DFT results

Calculations on K3Re2NCl10 (I4/mmm, No. 139) with r2SCAN+rVV10 yield a calculated electronic band gap of 1.1 eV.
With HSE06, we obtain for Ni6SiTe2 (I4mm) a calculated electronic band gap of 0.0 eV.
Calculations on RaSi(PO4)2 (C2/m, No. 12) with r²SCAN yield an electron DOS mass mde of 0.48 m_0, a conduction-band effective DOS at 300 K of 8.4e+18 per cm³, an energy offset of the second conduction band from the first of 1.86 eV, an effective mass (holes) of 2.4 m_0, a valence-band density-of-states effective mass of 3.7 m_0 and an effective density of states at the valence band edge at 300 K of 1.8e+20 per cm³.
Calculations on Bi14O16(SO2)(SO4)4 (C2, No. 5) with r2SCAN shifted to the HSE06 gap with spin–orbit coupling yield a static index of refraction (electronic only) of 2.22, an electronic dielectric constant of 4.93, a refractive index at 589 nm of 2.29, an optical anisotropy Δn in the long-wavelength limit of 0.126, a Δn at 589 nm of 0.205 and an absorption threshold for vertical transitions at α = 1 μm⁻¹ of 1.76 eV.
Calculations on YRh2PdGa4 (R-3m, No. 166) with r²SCAN yield a bare intraband plasma frequency ħω_p of 4.59 eV, an unscreened plasma energy (minimum over polarisation directions) of 2.79 eV, a lowest bulk plasmon energy of 16.94 eV, a −ε1/ε2 at 633 nm of 0.23, a solar absorptance of an opaque sample of 40 % and a fraction of daylight transmitted by a 10-nm-thick film of 35 %.
With r2SCAN+rVV10, we obtain for Tl2Pb3I8 (C2/m) a mean atoms-in-molecules (AIM) basin volume for Tl of 34.2 Å³, a mean atoms-in-molecules (AIM) basin volume for Pb of 26.8 Å³ and a mean atoms-in-molecules (AIM) basin volume for I of 51.5 Å³.
Calculations on Mg3IrPd2In3 (P-62m, No. 189) with r²SCAN yield an In 5p PDOS per atom integrated over occupied states of 2.6 and an EF-referenced center of mass of the occupied In 5p partial DOS of -3.22 eV.
Calculations on PdAg2Al6 (Immm, No. 71) with r²SCAN yield a bare intraband plasma frequency ħω_p of 7.87 eV, an unscreened plasma energy (minimum over polarisation directions) of 7.72 eV, a lowest bulk plasmon energy of 15.17 eV, a −ε1/ε2 at 633 nm of 1.4, a solar absorptance of an opaque sample of 26 % and a fraction of daylight transmitted by a 10-nm-thick film of 54 %.
Calculations on La5NiAu2 (Pbam, No. 55) with r²SCAN yield an electronic density of states at the Fermi level N(EF) of 1.18 per eV per atom.
With r2SCAN shifted to the HSE06 gap, we obtain for Li2BaMg(PO4)2 (P-3) an absorption threshold for vertical transitions at α = 1 μm⁻¹ of 8.21 eV, a calculated energy difference ΔE (absorption onset minus band gap) of 0.33 eV, an absorption threshold for vertical transitions at α = 10 μm⁻¹ of 8.56 eV, an α_dir(589 nm) of 0.00 per μm and a maximum theoretical PV efficiency for a 0.5-micrometer-thick absorber (direct absorption only) of 0.0 %.
Calculations on CuSb2Xe4F20 (I-4, No. 82) with r2SCAN+rVV10 yield a bulk modulus B of 17 GPa.
With r²SCAN, we obtain for AlW4S8 (F-43m, No. 216) a volume-normalised absorption cross-section of a small spherical particle in water over 400–700 nm of 5.6 μm²/μm³ and a volume-normalised absorption cross-section of a small spherical particle in water over 700–1350 nm of 0.63 μm²/μm³.